trigonal TeSe2 (P-3m1, no. 164) was studied in r2SCAN+D4, where its volume equals 27.7 Å³ per atom.

Within r2SCAN+U, orthorhombic K2FeAlO4 (Pca21, no. 29) is found to have a volume of 15.0 Å³ per atom.

Within HSE, orthorhombic Ag2BiCuAl4O12 (Immm, no. 71) is found to have a volume of 9.6 Å³ per atom.

Within r²SCAN, Ag7V8O24 (Pm) is found to have a volume of 12.6 Å³ per atom.

Within r²SCAN, orthorhombic GeSi2 (Cmcm, no. 63) is found to have a volume of 20.9 Å³ per atom.

Within r2SCAN+U, PbNi37O38 (R-3) is found to have a volume of 9.4 Å³ per atom.

Within r²SCAN, rhombohedral ordered Sr0.25Ca0.75ZrO3 (R3, no. 146) is found to have a volume of 13.4 Å³ per atom.

tetragonal SrIr2BeB (P4/mmm, no. 123) was studied in r²SCAN, where its volume equals 17.2 Å³ per atom.

trigonal HfGe3O8 (P-3m1, no. 164) was studied in GGA-PBEsol, where its volume equals 10.5 Å³ per atom.

CaIn(OH)S2 (P-3m1) was studied in HSE06+D3, where its volume equals 17.0 Å³ per atom.

Within r2SCAN+rVV10, hexagonal LiSi3As3 (P63/m, no. 176) is found to have a volume of 24.0 Å³ per atom.

Within r2SCAN+rVV10, rhombohedral Ca3C16I2 (R-3m, no. 166) is found to have a volume of 14.8 Å³ per atom.

Within DFT-LDA, Ir3PtSn4 (Pmn21) is found to have a volume of 19.0 Å³ per atom.

GaGeSe (R-3m) was studied in r2SCAN+rVV10, where its volume equals 24.1 Å³ per atom.

Hg5Cd11P32 (P1) was studied in r2SCAN+rVV10, where its volume equals 23.1 Å³ per atom.

Within r²SCAN, monoclinic Li3Mn3O8 (C2/c, no. 15) is found to have a volume of 9.5 Å³ per atom.